Task: estimate the DFT-r2SCAN result for pyrochlore gadolinium zirconate.
Answer: frequency of the lowest-lying optic mode at the zone centre 39 1/cm

Q: What does r2SCAN+rVV10 give for YLa$_2$Sr$_2$BaTe$_6$ in No. 115?
A: The frequency of the lowest-lying optic mode at the zone centre is 25 1/cm and the maximum zone-center phonon frequency without the nonanalytic correction is 161 1/cm.

Task: estimate the r2SCAN+rVV10 result for NaSbTe2 in Fd-3m.
Answer: frequency of the lowest-lying optic mode at the zone centre 39 1/cm and max. Gamma-point phonon frequency (incl. LO/TO splitting) 171 1/cm

Q: What does DFT-r2SCAN give for In$_2$IrCa$_5$ in No. 140?
A: The frequency of the lowest-lying optic mode at the zone centre is -41 1/cm and the maximum zone-center phonon frequency without the nonanalytic correction is 270 1/cm.